{"formula": "triclinic LiCu2UCl8", "sg": "P-1, triclinic", "xc": "r²SCAN+U shifted to the HSE06 gap", "refractive index at 589 nm (at 45° from c)": 1.74, "refractive index at 589 nm (at 44° from a)": 1.77, "refractive index at 589 nm (at 44° from b)": 1.87}
{"formula": "monoclinic KGd2CuMo4O16", "sg": "C2/c, monoclinic", "xc": "r2SCAN meta-GGA", "mean spins with what they induce (Gd) [μB]": 7}
{"formula": "orthorhombic LaY4Bi5", "sg": "Immm, orthorhombic", "xc": "r²SCAN+rVV10", "colour CIELAB (L*)": 70, "colour CIELAB (a*)": 0.00, "colour CIELAB (b*)": 0.00, "colour CIELAB (C*)": 0.00}
{"formula": "orthorhombic Sr4AgAu3", "sg": "Pmm2, orthorhombic", "xc": "r2SCAN meta-GGA", "plasma frequency [eV]": 4.06, "rms Fermi velocity [×10⁵ m/s]": 5.47, "resistivity times mean free path [×10⁻¹⁶ Ω m²]": 18.4, "lowest plasma frequency [eV]": 3.35, "highest plasma frequency [eV]": 4.78, "resistivity times mean free path along best axis [×10⁻¹⁶ Ω m²]": 14.0}
{"formula": "rhombohedral Li3Sc3TcO8", "sg": "R-3m, rhombohedral", "xc": "r2SCAN meta-GGA", "distance to the next valence band of its spin [eV]": 0.12}
{"formula": "Ba3Sc2O7", "sg": "I4/mmm", "xc": "r2SCAN meta-GGA", "unscreened plasma energy of free electrons [eV]": 1.61, "least unscreened plasma energy over polarisations [eV]": 1.28, "lowest plasmon [eV]": 1.36, "width of clear window above plasmon [eV]": 0.00, "sunlight absorbed by an opaque piece [%]": 75, "daylight through a 10 nm film [%]": 95}
{"formula": "tetragonal ScCd2Sn", "sg": "P4/mmm, tetragonal", "xc": "r2SCAN meta-GGA", "colour CIELAB (L*)": 84, "colour CIELAB (a*)": -2, "colour CIELAB (b*)": 10, "colour CIELAB (C*)": 10}
{"formula": "hexagonal YNi3Sn2", "sg": "P-62m, hexagonal", "xc": "r2SCAN meta-GGA", "permittivity at 633 nm (ε1)": -1.8, "permittivity at 633 nm (ε2)": 15}
{"formula": "BaZrAs2", "sg": "R3m", "xc": "r²SCAN+rVV10", "width of hyperbolic range [eV]": 0.01, "mean interband ε2 from 800 to 2500 nm": 12}
{"formula": "orthorhombic LaSc3Au2", "sg": "Pmc21, orthorhombic", "xc": "r2SCAN meta-GGA", "reflectance (450 nm) [%]": 47, "reflectance (550 nm) [%]": 51, "reflectance (633 nm) [%]": 54, "reflectance (650 nm) [%]": 56}
{"formula": "orthorhombic Y2FeCoAl4", "sg": "Amm2, orthorhombic", "xc": "r2SCAN meta-GGA", "resistivity times mean free path along worst axis [×10⁻¹⁶ Ω m²]": 37.9}
{"formula": "cubic NiSbSe", "sg": "P213, cubic", "xc": "r2SCAN meta-GGA", "interband ε2 (0.5 eV)": 82, "interband ε2 (0.75 eV)": 25, "interband ε2 (1 eV)": 23, "interband ε2 (1.25 eV)": 26, "interband ε2 (1.5 eV)": 20, "interband ε2 (2 eV)": 19}
{"formula": "monoclinic Ca6Cu3Ge5", "sg": "Cm, monoclinic", "xc": "r2SCAN meta-GGA", "mean Bader charge (Ca) [e]": 1.35, "mean Bader charge (Cu) [e]": -0.54, "mean Bader charge (Ge) [e]": -1.30}
{"formula": "CaPdAl4", "sg": "Cmcm", "xc": "r2SCAN meta-GGA", "plasma frequency [eV]": 5.36, "rms Fermi velocity [×10⁵ m/s]": 8.40, "resistivity times mean free path [×10⁻¹⁶ Ω m²]": 15.0, "lowest plasma frequency [eV]": 3.91, "highest plasma frequency [eV]": 6.33, "resistivity times mean free path along best axis [×10⁻¹⁶ Ω m²]": 10.9}
{"formula": "tetragonal TaPd7", "sg": "I4/mmm, tetragonal", "xc": "r2SCAN meta-GGA", "states at the Fermi level per eV per atom of its element (Ta 5d)": 0.29, "states at the Fermi level per eV per atom of its element (Pd 4d)": 0.27}
{"formula": "monoclinic Mg6Ga2Al", "sg": "C2/m, monoclinic", "xc": "r2SCAN meta-GGA", "interband ε2 (0.5 eV)": 129, "interband ε2 (0.75 eV)": 87, "interband ε2 (1 eV)": 58, "interband ε2 (1.25 eV)": 51, "interband ε2 (1.5 eV)": 43, "interband ε2 (2 eV)": 19}
{"formula": "tetragonal Ag2TcF6", "sg": "P42/mnm, tetragonal", "xc": "r2SCAN meta-GGA", "energy of formation [eV/atom]": -1.92}
{"formula": "orthorhombic SrPt5Si2", "sg": "Immm, orthorhombic", "xc": "r2SCAN meta-GGA", "resistivity times mean free path along worst axis [×10⁻¹⁶ Ω m²]": 32.9}
{"formula": "orthorhombic SrLaAgTe3", "sg": "Pnma, orthorhombic", "xc": "r²SCAN+rVV10", "electron density of states mass [m_e]": 0.88, "effective density of conduction states at 300 K [per cm³]": 2.1e+19, "distance to the next conduction band [eV]": 0.09, "hole mass [m_e]": 0.97, "hole density of states mass [m_e]": 1.4, "effective density of valence states at 300 K [per cm³]": 4.2e+19}
{"formula": "trigonal USnCl6", "sg": "P-31c, trigonal", "xc": "r²SCAN+U", "sizes of spin moments (with spin-orbit coupling, U) [μB]": 1.78, "net spin moment (with spin-orbit coupling) [μB per formula unit]": 1.90}
{"formula": "CrPd14In", "sg": "P4/mmm", "xc": "r2SCAN meta-GGA", "mean Bader basin volume (Cr) [Å³]": 10.8, "mean Bader basin volume (Pd) [Å³]": 15.5, "mean Bader basin volume (In) [Å³]": 13.8}
{"formula": "tetragonal Ta4PtSi", "sg": "P4/mcc, tetragonal", "xc": "r2SCAN meta-GGA", "absorption of a small sphere in water (400 to 700 nm) [μm²/μm³]": 10, "absorption of a small sphere in water (700 to 1350 nm) [μm²/μm³]": 4.3}
{"formula": "Pt2NiIn", "sg": "P4/mmm", "xc": "r2SCAN meta-GGA", "site moments (Pt) [μB]": 0.12, "site moments (Ni) [μB]": 0.71}
{"formula": "orthorhombic Pd3RhTe2", "sg": "Ibam, orthorhombic", "xc": "r2SCAN meta-GGA", "energy of formation [eV/atom]": -0.24}